Computed values

Formula & Case & Method & Remark & Segregation energy from an interstitial site in bulk Mo (negative if bound) (most stable site) [eV] \\
\hline
H at the Σ13 (510)[001] symmetric tilt grain boundary in bcc Mo & one solute atom per 0.76 nm² & RPBE & the same calculation in r2SCAN missed its lab check & -0.94 \\